Computed values

Task: estimate the r2SCAN+U result for V2Mo2O11 (C2/m).
Answer: atomic volume 13.9 Å3/atom